Formula & Space group & Method & Atomic volume [A^3/atom] \\
\hline
Sc$_{4}$Y$_{3}$N$_{7}$ & No. 12 & PET-OMat-S (machine-learned potential) & 12.9 \\